Calculations on loss of one F atom from adsorbed Al(C2H5)2F to the surface, forming Al(C2H5)2* and F*, on Al-terminated NiAl(100) with RPBE//rev-vdW-DF2 yield an activation energy (E_a) relative to the adsorbed reactant state of 0.35 eV and an E_a,app (from the gas-phase reactant) of -0.74 eV.